First-principles data

Compound	Space group	Functional	V/N [Å^3/atom]
FeZnBi2Te5	Cm	r²SCAN+rVV10	31.7